Crystal  System  Functional  Remark  ¹⁷O C_Q [MHz]
low-density amorphous structure of InGaZnO₄ at 5.24 grams per cubic centimetre  O atom (bonded to 2 In and 2 Ga; to 2 In and 1 Ga without the defect; 2.61 Å from the defect) at an O vacancy holding one H (charge -1; as H on metal; the missing O was bonded to 1 In, 1 Ga and 1 Zn; nearest metals Ga at 1.7 Å, Zn at 1.9 Å, Zn at 2.9 Å, In at 3.2 Å and In at 3.6 Å)  LAK on r²SCAN geometries  such values missed their lab check; a learned potential made the glass; it may ionize in a larger cell; metals trap two of the electrons, and in HSE06 such forms are almost never as stable as charge +1  2.12